| Crystal | Space group | System | Method | Total energy per atom referenced to zero strain [meV atom⁻¹] | Average in-plane normal stress (+ tensile, − compressive) [GPa] |
|---|---|---|---|---|---|
| Mg2CdZn5Se8 | R3m | -1% (0001) biaxial strain | CHGNet 0.3.0 (machine-learned potential) | 0.935 | -0.583 |